DFT results

Calculations on Sr$_2$N$_2$Cl [C2/c, No. 15] with PBEsol yield a theoretical E$_g$ of 0.00 eV. With PBEsol, we obtain for the (100) surface of Au2SnBi [Pmmn] (8.8 Å film) a theoretical E$_g$ of 0.00 eV. Calculations on a 2D sheet of MoSn$_4$S$_{10}$ (molybdenum tin sulfide) [C2/m, No. 12] (thickness 1 layer) with HISS (remark: doubtful) yield a theoretical E$_g$ of 1.16 eV. With r²SCAN+D3(BJ), we obtain for a 2D sheet of ScInS$_3$ (scandium indium sulfide) [P2$_1$/m, No. 11] (thickness 1 layer) a theoretical E$_g$ of 2.22 eV. With HSE03, we obtain for RhAu$_2$Zn$_3$ intermetallic [P4/mmm, No. 123] a theoretical E$_g$ of 0.00 eV. With HISS, we obtain for the (010) surface of Ni$_2$AlP (nickel aluminum phosphide) [P2$_1$/c, No. 14] (thickness t = 5.4 Å) a theoretical E$_g$ of 0.00 eV. Calculations on the (110) surface of LaYRhCu intermetallic [F$\bar{4}$3m, No. 216] (thickness t = 4.9 Å) with HSE06 yield a theoretical E$_g$ of 0.00 eV. Calculations on the (100) surface of MgLaGa$_2$Al intermetallic [I$\bar{4}$m2, No. 119] (thickness t = 8.6 Å) with HSE06 yield a theoretical E$_g$ of 0.00 eV. With r²SCAN+rVV10+SOC, we obtain for the (110) surface of Hf$_2$RhZn intermetallic [P4/mmm, No. 123] (thickness t = 11.6 Å) a theoretical E$_g$ of 0.00 eV. With PBEsol, we obtain for BaSr$_3$Cu$_4$O$_8$ (barium strontium copper oxide) [Cm, No. 8] a theoretical E$_g$ of 0.00 eV. With r2SCAN, we obtain for the Pt$_2$CaGeSi (100) surface [P4/nmm, No. 129] (thickness t = 10.6 Å) a theoretical E$_g$ of 0.00 eV. With HSE06, we obtain for the (001) surface of Zr$_4$N$_5$ (zirconium nitride) [C2/m, No. 12] (thickness t = 6.8 Å) a theoretical E$_g$ of 0.00 eV.